Q: What does r2SCAN+rVV10 give for spinel CdSc$_2$Se$_4$?
A: The volume is 25.3 Å³ per atom.

Task: estimate the r2SCAN+rVV10 result for rhombohedral KHoTe$_2$(10-17) (R-3m).
Answer: surface energy 0.47 J/m²

Q: What does DD-RSH-CAM with spin-orbit coupling give for trigonal GaAlN$_2$ (P3m1)?
A: The calculated band gap is 4.91 eV.

Q: What does r2SCAN give for beta-sodium gallate?
A: The net moment is 0.00 μB per atom.

Task: estimate the r2SCAN result for Hf4C3O (Cmmm).
Answer: volume 12.3 Å³ per atom

Task: estimate the r2SCAN result for orthorhombic V$_3$SiC(130) (Cmcm).
Answer: work function 4.61 eV

Task: estimate the r2SCAN+rVV10 result for C14 Laves phase BaMg$_2$(10-10).
Answer: work function 2.42 eV

Q: What does r2SCAN give for rhombohedral Ta$_2$Cr$_2$C$_3$ (R-3m)?
A: The largest atomic moment is 1.92 μB, the magnetisation is 0.00 T, the size of the spin polarisation at Fermi level is 0.00 % and the lead of parallel spins over the best other order is -130.9 meV per magnetic atom.

Q: What does r2SCAN+rVV10, against HSE06's band edges give for sulfur-site phosphorus in cubic HgCd$_3$S$_4$ (P-43m)?
A: The defect's deepest level, from the nearer band edge is 0.65 eV, the defect's donor level, below the conduction-band bottom is 1.17 eV, the defect's acceptor level, above the valence-band top is 0.65 eV, the defect's classical barrier to capture is 0.47 eV and the peak energy of the acceptor's emission is 0.73 eV.

Task: estimate the a learned potential (on structures that it relaxed and DFT didn't) result for tetragonal ZnAl$_2$GeN$_4$ (I-42m) (ion: Cu, by: interstitial, directions: 1).
Answer: migration barrier for interstitial Cu along the easiest path, by a learned potential 1.42 eV

Q: What does r2SCAN give for CsVOF4 (Pnma)?
A: The density is 3.75 g/cm³, the energy above competing phases is -65 meV/atom and the cohesive energy is 4.73 eV/atom.

Q: What does r2SCAN give for Au2TiAl (Fm-3m)?
A: The energy of formation is -0.47 eV per atom.

Q: What does r2SCAN give for trigonal Al$_{35}$As$_{36}$P (P-3m1)?
A: The net moment is 0.00 μB per atom.

Task: estimate the an optimally tuned hybrid (PBE-based, with a spin-orbit correction) result for rhombohedral hafnium diselenide (R-3m).
Answer: calculated excess of the least direct gap over the band gap, by the optimally tuned hybrid 1.08 eV

Q: What does r2SCAN+rVV10 give for tetragonal lithium aluminum telluride (I-42d) (remark: another defect is cheaper)?
A: The energy of the cheapest swap of two unlike atoms is 1.33 eV.

Q: What does r2SCAN give for a dilute solid solution of iron in rhombohedral Hf$_3$N (R-3c)?
A: The heat of solution of Fe is 1.33 eV, the heat of solution of Fe at saturation is 1.69 eV and the change of volume by one atom of Fe is 11.0 Å³.

Q: What does r2SCAN give for orthorhombic Dy$_3$Cu$_2$Ga$_3$(010) (Cmcm)?
A: The work function is 3.23 eV.

Q: What does r2SCAN give for orthorhombic Pd$_3$Tl$_2$P (Cmcm)?
A: The energy of formation is -0.34 eV per atom.

Q: What does r2SCAN give for monoclinic Mn$_3$O$_5$(OH) (Cm)?
A: The energy of formation is -1.88 eV per atom.

Q: What does HSE06 give for antifluorite rubidium selenide?
A: The calculated least direct gap is 3.06 eV.

Task: estimate the r2SCAN result for tetragonal HfTaN$_2$(110) (P4/mmm).
Answer: surface energy 1.38 J/m²

Task: estimate the r2SCANh result for monoclinic Ba$_8$Ca$_7$La$_8$Bi$_8$SnO$_{48}$ (C2/m).
Answer: net moment 0.00 μB per atom

Q: What does r2SCAN give for Zr2Pd3Cd (P4mm)?
A: The volume is 18.1 Å³ per atom.

Q: What does r2SCAN give for orthorhombic CePtSi$_2$(001) (Cmcm)?
A: The surface energy is 1.25 J/m².

Q: What does DD-r2SCANH with spin-orbit coupling give for Bi2Ge3O9 (P63/m)?
A: The excess of the least direct gap over the band gap by DD-r2SCANH is 0.00 eV.

Task: estimate the RPBE result for hexagonal Fe$_6$Ge$_2$B(10-10) (P-62m).
Answer: adsorption energy of O by RPBE -0.34 eV, adsorption energy of C by RPBE 2.31 eV and adsorption energy of C less that of O by RPBE 2.65 eV

Task: estimate the r2SCAN result for orthorhombic Y$_2$GeAs (Cmcm).
Answer: net moment 0.00 μB per atom

Task: estimate the r2SCAN result for orthorhombic LiZr$_{31}$Ga$_{16}$ (Fmm2).
Answer: energy of formation -0.50 eV per atom

Q: What does r2SCAN give for monoclinic Fe$_4$Pt$_5$Zn (C2/m)?
A: The net moment is 1.46 μB per atom.

Task: estimate the r2SCAN result for orthorhombic K$_2$ZnGe$_2$O$_6$ (C222$_1$).
Answer: energy of formation -1.91 eV per atom

Task: estimate the r2SCAN+rVV10 result for hexagonal Zr$_5$CuBi$_3$ (P6$_3$/mcm).
Answer: bulk modulus 115 GPa

Task: estimate the r2SCAN result for tetragonal HfTiRu$_2$(103) (P4/mmm).
Answer: surface energy 2.82 J/m²